Computed values

We ran PW91 on the point defect Ca_In (q = 0) in CaIn2 (space group P63/mmc, #194) (36-atom cell) and found that its average DOS within approximately ±0.4 eV of the Fermi level is 0.245 states/eV per atom.

When the point defect V_Cu (q = 0) in orthorhombic lanthanum cuprate (28-atom cell) is calculated with DFT (r2SCAN) (remark: doubtful), the average DOS within approximately ±0.4 eV of the Fermi level is 0.143 states/eV per atom.

We ran DFT (r2SCAN) on the point defect Nb_Ta (site 1 of 3) in TiTa3C3 (space group R3m, #160) (1 in 12) and found that its average DOS within approximately ±0.4 eV of the Fermi level is 0.383 states/eV per atom.

When the point defect Sn_i (q = 0) in NbSnS4 (space group P3m1, #156) (24-atom cell) is calculated with DFT-LDA, the average DOS within approximately ±0.4 eV of the Fermi level is 0.325 states/eV per atom.

When the point defect Bi_Si in CaF2-type cobalt disilicide (1 in 16) is calculated with DFT (PBE), the average DOS within approximately ±0.4 eV of the Fermi level is 0.319 states/eV per atom.

When the point defect Ga_Al in NiAl2 (space group I4/mmm, #139) (1 in 18) is calculated with DFT (PBEsol), the average DOS within approximately ±0.4 eV of the Fermi level is 0.281 states/eV per atom.

When the point defect Al_Si (next to 4 Hf, 2 Si and 3 Ti) in ordered Hf0.5Ti0.5Si (space group P21/m, #11) (25% Al) is calculated with DFT (PBE), the average DOS within approximately ±0.4 eV of the Fermi level is 0.452 states/eV per atom.

When the point defect S_N in Hf2CN (space group P4/mmm, #123) (25% S) is calculated with AM05, the average DOS within approximately ±0.4 eV of the Fermi level is 0.246 states/eV per atom.

When PaIr3 (space group P4/mmm, #123) (under +2.4% of biaxial strain in the (001) plane) is calculated with AM05, the average DOS within approximately ±0.4 eV of the Fermi level is 0.563 states/eV per atom.

When In2NP (space group P3m1) is calculated with DFT (PBEsol), the average DOS within approximately ±0.4 eV of the Fermi level is 0.120 states/eV per atom.

When CoNiAlIn (space group I4/mmm, #139) is calculated with revPBE, the average DOS within approximately ±0.4 eV of the Fermi level is 0.525 states/eV per atom, the spin polarisation in the vicinity of the Fermi level is -0.11 % and the largest local spin magnetic moment μ_spin is 0.639 μB.

When As substituting for S (site 4 of 4) in TaMo3S8 (space group P-6m2) (1 in 24) is calculated with GFN1-xTB (tight binding), the average DOS within approximately ±0.4 eV of the Fermi level is 0.370 states/eV per atom.

We ran PW91 on Si4C3Ge (space group Pm) and found that its average DOS within approximately ±0.4 eV of the Fermi level is 0.126 states/eV per atom.

When Sc substituting for Zr (site 6 of 6) in Zr6Co4GeSi5 (space group Cm) (16.7% Sc) is calculated with DFT (PBE), the average DOS within approximately ±0.4 eV of the Fermi level is 0.732 states/eV per atom.

We ran LAK on the point defect Sn_Mg (q = 0) in Mg3Sn (space group Pm-3m, #221) (32-atom cell) (remark: doubtful) and found that its average DOS within approximately ±0.4 eV of the Fermi level is 0.378 states/eV per atom.

When the point defect Nb_Ti (site 1 of 3) in Ti5Al2C3 MAX phase (20% Nb) is calculated with DFT (PBE), the average DOS within approximately ±0.4 eV of the Fermi level is 0.368 states/eV per atom.

When the point defect P_Te in TiMoS2Te2 (space group P-6m2, #187) (1 in 8) is calculated with PBE+D3(BJ), the average DOS within approximately ±0.4 eV of the Fermi level is 0.636 states/eV per atom, the spin polarisation in the vicinity of the Fermi level is 8.69 %, the net spin magnetic moment per cell is 0.755 μB and the largest local spin magnetic moment μ_spin is 0.164 μB.

When the point defect Bi_S (next to 3 Mo) in NbMoS4 (space group P-6m2, #187) (6.25% Bi) is calculated with LAK, the average DOS within approximately ±0.4 eV of the Fermi level is 0.457 states/eV per atom.

We ran DFT (r2SCAN) on the point defect N_C (next to 3 Mo and 3 Nb) in TiNb3Mo2C3 (space group P3m1, #156) (16.7% N) and found that its average DOS within approximately ±0.4 eV of the Fermi level is 0.507 states/eV per atom.

When the point defect N_C in Ba2Ag2CS (space group P-6m2, #187) (1 in 4) is calculated with DFT (PBEsol) (remark: doubtful), the average DOS within approximately ±0.4 eV of the Fermi level is 0.244 states/eV per atom.

When Hf2Co3GeSi3 (space group Amm2) is calculated with DFT-LDA, the average DOS within approximately ±0.4 eV of the Fermi level is 0.642 states/eV per atom.

We ran DFT (PBEsol) on SrCu2As2 (space group P-3m1) and found that its average DOS within approximately ±0.4 eV of the Fermi level is 0.618 states/eV per atom.

We ran DFT (PBE) on ScNi6C2Te2 (space group Pm, #6) and found that its average DOS within approximately ±0.4 eV of the Fermi level is 0.559 states/eV per atom.

When O substituting for N in TaNbCN (space group P3m1) (1 in 9) is calculated with DFT (PBEsol), the average DOS within approximately ±0.4 eV of the Fermi level is 0.462 states/eV per atom.